- NaAgTcCl6 [#163]: r²SCAN shifted to the HSE06 gap long-wavelength refractive index 2.06, clamped-ion dielectric permittivity ε(∞) 4.25, RI at 589 nm 2.20, long-wavelength Δn 0.023, Δn at 589 nm 0.037, Abbe number 8.0